Ga2TeSe (R3m), +3% biaxial strain in the (0001) plane; HSE06+D3; strain along the (0001) plane normal -3.538 %
2H-tungsten diselenide, +4.5% biaxial strain in the (0001) plane; r²SCAN+rVV10; strain along the (0001) plane normal -1.936 %
AlBNP (#156), +1.5% biaxial strain in the (0001) plane; DFT (r2SCAN); strain along the (0001) plane normal -0.425 %
hafnium titanium vanadium nitride HfTiVN3 (#156), +0.8% biaxial strain in the (0001) plane; DFT (r2SCAN); strain along the (0001) plane normal -0.703 %
vanadium niobium molybdenum phosphide VNbMoP3 (#146), +1.6% biaxial strain in the (0001) plane; DFT (r2SCAN); strain along the (0001) plane normal -1.163 %
MgCd3S2Se2 (#160), -1% biaxial strain in the (0001) plane; hybrid DFT (HSE06); strain along the (0001) plane normal 0.796 %
CaO (quicklime) (#194), +1.5% biaxial strain in the (0001) plane; DFT (r2SCAN); strain along the (0001) plane normal -0.267 %
barium chromium fluoride BaCrF6 (#166), +0.5% biaxial strain in the (0001) plane; DFT (r2SCAN); strain along the (0001) plane normal -0.238 %
In3GaP2Sb2 (#160), +1.2% biaxial strain in the (0001) plane; DFT (r2SCAN); strain along the (0001) plane normal -0.625 %
intermetallic Mg2Co3Ga (#166), +1% biaxial strain in the (0001) plane; DFT (r2SCAN); strain along the (0001) plane normal -0.381 %
RbBrF2 (P63/mmc), -2% biaxial strain in the (0001) plane; hybrid DFT (HSE06); strain along the (0001) plane normal 1.970 %
GeSb2Te4 (GST124) (#160), -2% biaxial strain in the (0001) plane; r²SCAN+rVV10; strain along the (0001) plane normal 1.590 %
8H-silicon carbide, -0.5% biaxial strain in the (0001) plane; DFT (r2SCAN); strain along the (0001) plane normal 0.087 %
CsRbHCl (#160), -0.8% biaxial strain in the (0001) plane; hybrid DFT (HSE06); strain along the (0001) plane normal 0.618 %
La2Rh (R-3m), -1.6% biaxial strain in the (0001) plane; DFT (r2SCAN); strain along the (0001) plane normal 3.071 %
SrAlGaB2O7 (R3), -1.5% biaxial strain in the (0001) plane; hybrid DFT (HSE06); strain along the (0001) plane normal 1.350 %
Ga3Al3TeSe2S3 (P31m), -2% biaxial strain in the (0001) plane; r²SCAN+D3(BJ); strain along the (0001) plane normal 1.400 %
tin silicide SnSi7 (#160), -2% biaxial strain in the (0001) plane; DFT (r2SCAN); strain along the (0001) plane normal 0.957 %
Zn3S2Se (P3m1), +1.5% biaxial strain in the (0001) plane; DFT-PBEsol; strain along the (0001) plane normal -0.949 %
tin germanide SnGe2 (#164), +0.5% biaxial strain in the (0001) plane; DFT (r2SCAN); strain along the (0001) plane normal -0.195 %
TaS2 (tantalum disulfide) (#166), -2.4% biaxial strain in the (0001) plane; r²SCAN+D3(BJ); strain along the (0001) plane normal 0.922 %
MgCdO2 (R-3m), +2.4% biaxial strain in the (0001) plane; DFT (r2SCAN); strain along the (0001) plane normal -1.613 %
calcium nickel oxide CaNi4O8 (#166), +1% biaxial strain in the (0001) plane; DFT (r2SCAN); strain along the (0001) plane normal -0.669 %
AlSnTe3 (P-31m), -2% biaxial strain in the (0001) plane; r²SCAN+rVV10; strain along the (0001) plane normal 1.084 %